DFT results

Ta2RuPt in I4/mmm was studied in DFT (PBEsol), where its bulk elastic modulus equals 272 GPa.

Within DFT (PBEsol), tetragonal MgPbS2 in No. 123 is found to have a bulk elastic modulus of 65 GPa.

Within DFT (PBEsol), cubic ZrNi2Ga in No. 225 (keeping the TiNi2Ga lattice) is found to have a bulk elastic modulus of 276 GPa.

Within DFT (PBEsol), cubic Li2CuGe in No. 216 is found to have a bulk elastic modulus of 68 GPa.